Crystal, Symmetry, Case, Theory, Remark, Mean outward shift of the defect site's first shell of neighbours [Å], Largest shift of a host atom [Å]
Ga2NiRuLa, P4/nmm, "neutral vacant gallium site (4-fold site), supercell of 30 atoms", r²SCAN, doubtful: the cell's symmetry or starting geometry may have kept it from a lower structure, -0.774, 0.781